Q: What does BEEF-vdW give for Al3Ir2 (I4/mmm, tetragonal)?
A: The (ρλ)_c is 49.65 10⁻¹⁶ Ω m².

Task: estimate the HSE06+D3(BJ) result for GaCuSTe (P-3m1, trigonal).
Answer: mean atomic volume 21.3 Å^3/atom

Task: estimate the DFT (PBEsol) result for Al2YGe2 (P-3m1, trigonal).
Answer: electrical resistivity at 300 K 16.1 uOhm cm

Task: estimate the PET-OMat-S (machine-learned potential) result for AlIrCoTi (Pmmm, orthorhombic).
Answer: Voigt–Reuss–Hill shear modulus 80.41 GPa, modulus of elasticity (Hill average) 211.0 GPa, Hill-averaged Poisson ratio 0.312, longitudinal sound velocity vl (polycrystalline) 5.454 km s⁻¹, transverse elastic wave velocity in the polycrystal 2.849 km s⁻¹ and ΘD (elastic) 396.9 K

Q: What does SevenNet-l3i5 (machine-learned potential) give for TiPt5 (Cmmm) (remark: without LO-TO splitting)?
A: The ω_max(Γ) is 205 cm⁻¹.

Task: estimate the r2SCAN+rVV10 result for Zr2GeTiO8 (I-4).
Answer: mean atomic volume 10.5 Å^3/atom

Task: estimate the r2SCAN meta-GGA result for Pt2ZrS2Te4 (P3m1, trigonal).
Answer: electronic DOS in a window of about ±0.2 eV centered on the Fermi energy 0.383 states/eV per atom

Q: What does DFT (PBEsol) give for VTaNb2C2 (Cm, monoclinic)?
A: The density is 9.390 g/cc, the nearest-neighbor distance averaged over all atoms is 2.100 angstrom, the lattice parameter along the a axis is 10.88 angstrom, the b lattice parameter is 3.074 angstrom, the c-axis lattice parameter is 5.238 angstrom and the β angle of the conventional unit cell is 116.9 deg.

Task: estimate the PET-OMat-S+D3(BJ) (machine-learned potential) result for ZnCaGeS4 (I-4, tetragonal).
Answer: mean atomic volume 21.6 Å^3/atom

Task: estimate the DFT (PBEsol) result for HfMgF6 (R-3, rhombohedral).
Answer: mean atomic volume 15.8 Å^3/atom

Q: What does MACE-MPA-0 (machine-learned potential) give for InCuNiPd (I-4m2, tetragonal) (remark: without LO-TO splitting)?
A: The ω_max(Γ) is 195 cm⁻¹.

Q: What does DFT (PBEsol) give for CdAgLaP2 (P3m1, trigonal) (remark: without LO-TO splitting)?
A: The ω_max(Γ) is 282 cm⁻¹.

Q: What does HSE06 hybrid DFT give for ZnNiCa (Imma, orthorhombic) (in the unit cell of CaNiAu)?
A: The calculated band-gap energy is 0.00 eV.

Task: estimate the AM05+SOC result for B2 TiRu (Pm-3m).
Answer: electronic DOS in a window of about ±0.2 eV centered on the Fermi energy 0.253 states/eV per atom

Task: estimate the r2SCAN meta-GGA result for ordered RbSbS0.5Te1.5 (P1, triclinic).
Answer: formation energy per atom -0.67 eV per atom

Q: What does HSE06 hybrid DFT give for ordered GdCoSi1.5Ge1.5 (C2, monoclinic)?
A: The mean atomic volume is 16.5 Å^3/atom.

Q: What does PBEsol+D3(BJ) give for Zn5Ag (P-62m, hexagonal)?
A: The electronic DOS in a window of about ±0.2 eV centered on the Fermi energy is 0.145 states/eV per atom.

Task: estimate the PET-OMAD-S (machine-learned potential) result for RbGeP (R3m, rhombohedral).
Answer: frequency of the lowest Γ-point optical mode (negative values denote imaginary frequencies) 73.52 cm⁻¹

Q: What does WC give for LaLiS2 (P-3m1, trigonal) (remark: doubtful)?
A: The hole conductivity effective mass (directional harmonic mean) is 0.722 m_0.

Task: estimate the r2SCAN meta-GGA result for Ba2SrCu3O6 (C2/m).
Answer: mean atomic volume 14.5 Å^3/atom

Task: estimate the DFT (PBEsol) result for tI16-B2CO (pressurized to 10 GPa).
Answer: frequency of the lowest Γ-point optical mode (negative values denote imaginary frequencies) 451.5 cm⁻¹, mean high-frequency relative permittivity 5.105, long-wavelength index of refraction (isotropic average) 2.260 and birefringence (ne − no) 0.019

Task: estimate the HSE06 hybrid DFT result for ordered BeCdSe0.5Te1.5 (Amm2, orthorhombic).
Answer: formation energy per atom -0.53 eV per atom

Task: estimate the r2SCAN+D4 result for Cd6S4SeTe (P3m1, trigonal).
Answer: mean atomic volume 27.1 Å^3/atom

Task: estimate the r2SCAN meta-GGA result for Cu3AuPd2 (P4/mmm, tetragonal).
Answer: mean atomic volume 13.6 Å^3/atom